When the band of the bend of SiH bonded to three Si (6 modes per cell) at the reacting site after the step Si-H* + SiCl4 → Si-SiCl3* + HCl on Si(100)-(2×1):H with one H bonded to each Si of every dimer (1.2 nm² supercell) is calculated with rev-vdW-DF2 (remark: not checked against measurements; the product may have lower forms), the out-of-plane IR intensity per cell is 0.4 km/mol.
When the band of the Si-O stretch of OH bonded to Si (mixed with the motion of the slab's own bonds; the lower in wavenumber of 2 such; one mode per cell) at the reacting site after the step O-H* + HfCl4 → O-HfCl3* + HCl on α-cristobalite SiO2(101) with 4.9 single silanols per nm² (1.6 nm² cell) is calculated with DFT (PBEsol) (remark: not checked against measurements; the product may have lower forms), the out-of-plane IR intensity per cell is 73 km/mol.
We ran r2SCAN+rVV10 on the band of the symmetric N-H stretch of hydrogen-bonded NH2 bonded to Si (the higher in wavenumber of 2 such; 2 modes per cell) at the reacting site after the step N-MoF5* + N2H4 → N-MoF4(NHNH2)* + HF (earlier: MoF6 binds at N-H and loses F as HF; one surface proton had also moved) on β-Si3N4(0001) with 6.0 NH2/nm² and 6.0 NH/nm² (1.5 nm² supercell) (remark: not checked against measurements; the product may have lower forms) and found that its out-of-plane IR intensity per cell is 22 km/mol.
We ran DFT (PBEsol) on the band of the bend of OH bonded to two Al (the highest in wavenumber of 3 such; one mode per cell) at the reacting site after the step O-H* + Hf(OMe)4 → O-Hf(OMe)3* + MeOH on hydroxylated α-Al2O3(0001), with 15.3 bridging OH per nm² (1.4 nm² cell) (remark: not checked against measurements; the product may have lower forms) and found that its out-of-plane IR intensity per cell is 4.3 km/mol.